Simulation summary

We ran TPSS on C3Si2 in Cm and found that its theoretical widest gap near the Fermi level is 0.563 eV and its theoretical gap between filled and empty levels is 0.563 eV. When Se substituting for O (site 3 of 4) in BaTeO4 in P21/c (1 in 32) is calculated with HSE06 hybrid DFT, the theoretical widest gap near the Fermi level is 3.620 eV and the theoretical gap between filled and empty levels is 3.620 eV. When a tantalum-for-calcium substitution in lakargiite (CaO3Zr) (12.5% Ta) is calculated with HSE06 hybrid DFT, the theoretical widest gap near the Fermi level is 3.647 eV, the theoretical gap between filled and empty levels is 1.595 eV, the net spin moment of the cell is 1 μB and the largest spin moment on one atom is 0.417 μB. We ran DD-r2SCANH on Cd4MgS5 in Cm and found that its theoretical widest gap near the Fermi level is 2.825 eV and its theoretical gap between filled and empty levels is 2.825 eV. As measured, undoped BN (hexagonal, P63/mmc) has a band gap of 5.9 eV. When a chlorine-for-nitrogen substitution in w-BN in P6_3mc (6.25% Cl) is calculated with HSE06 hybrid DFT (remark: doubtful: the cells may differ in a second way, such as a distortion that only some of them made, so their differences needn't come from the stated change), the theoretical widest gap near the Fermi level is 4.219 eV and the theoretical gap between filled and empty levels is 4.219 eV. We ran HSE06 hybrid DFT on a neutral selenium monovacancy (site 2 of 4) in Pb6SSe4Te in P1 (36-atom cell) and found that its theoretical widest gap near the Fermi level is 0.598 eV and its theoretical gap between filled and empty levels is 0.598 eV. When Rb substituting for Cs (10-fold site) in CsPH in P1 (1 in 12) is calculated with HSE06 hybrid DFT, the theoretical widest gap near the Fermi level is 2.705 eV and the theoretical gap between filled and empty levels is 2.705 eV. When AlLaO8Ta2 in Cm is calculated with HSE06 hybrid DFT, the theoretical widest gap near the Fermi level is 4.980 eV and the theoretical gap between filled and empty levels is 4.980 eV. We ran r2SCAN meta-GGA on an aluminum-for-magnesium substitution in MgS2SeZn2 in Imm2 (1 in 9) and found that its theoretical widest gap near the Fermi level is 2.581 eV and its theoretical gap between filled and empty levels is 0.000 eV. We ran r2SCAN+rVV10 on a neutral sulfur monovacancy (site 3 of 4) in Mg2S4SeZn3 in Cm (30-atom cell) and found that its theoretical widest gap near the Fermi level is 2.650 eV and its theoretical gap between filled and empty levels is 2.650 eV. We ran HSE06@PBE on SnSi4C5 in Cm and found that its theoretical widest gap near the Fermi level is 1.860 eV and its theoretical gap between filled and empty levels is 1.860 eV. When a neutral sulfur monovacancy (site 5 of 8) in Cd4MgS8Zn3 in Pm (32-atom cell) is calculated with DD-r2SCANH, the theoretical widest gap near the Fermi level is 2.800 eV and the theoretical gap between filled and empty levels is 2.800 eV.